* BH$_3$ precursor or reactant on an unpassivated cubic TaN (100) surface, distorted, coverage 0.65 per nm², intact: vdW-DF2 (remark: the thin slab distorts; the surface is metastable, as it has a lower form) shortest adsorbate–surface B–N distance 1.52 Å